- a free-standing (001) film of 6 cation layers cut from monoclinic (P21/c) HfO2, 2×1 cell, bare, doped with 1 N for O and 1 F for O per 53 Å² cell, dopants in the middle layers: r²SCAN+rVV10 (remark: not checked against measurements) mean cation CN of F 3, average F bond length 2.220 Å, mean Bader charge qB of fluorine -0.80 e, mean cation CN of N 4, average N bond length 2.120 Å, mean Bader charge qB of nitrogen -1.68 e